{"compound": "rhombohedral B2NP", "space_group": "R3m", "system": "-1% biaxial strain in the (0001) plane", "method": "LDA", "out-of-plane strain ε⊥ for the (0001) orientation [%]": 0.298}
{"compound": "MnCu3", "space_group": "P4/mmm", "method": "r2SCAN", "remark": "not the ground state", "near-Fermi-level density of states (DOS, window half-width ≈ 0.2 eV) [states/eV per atom]": 0.333, "average Fermi velocity [10⁵ m/s]": 7.789, "spin polarization near EF [%]": -15.17, "maximum atom-resolved spin moment [μ_B]": 3.840}